We ran vdW-DF on a (100) slab of Cd4MgSe2Te3 in No. 119 (4.5 Å film) and found that its valence band maximum below the vacuum level is 5.3 eV.